r²SCAN+rVV10 predicts that a freestanding (001)-oriented tetragonal HfO2 (P42/nmc) thin film with a thickness of 2 cation layers (indexed on a 3.6 × 3.6 × 5.2 Å cell, with 2 H2O taken up on each face per 25 Å² cell) (remark: not checked against measurements; the film left that phase as it relaxed, and what it became depends on the search) has a mean cation q_Bader (cation layer 1 from the surface, two-face average) of 2.69 e.
r²SCAN+rVV10 predicts that a free-standing (100) film of 6 cation layers cut from polar orthorhombic (Pca21) ZrO2 (polar axis c, with 1 H2O taken up on each face per 26 Å² cell) (remark: not checked against measurements) has a mean cation q_Bader (cation layer 1 from the surface, two-face average) of 2.66 e, a mean cation q_Bader (cation layer 2 from the surface, two-face average) of 2.68 e and a mean cation q_Bader (cation layer 3 from the surface, two-face average) of 2.68 e.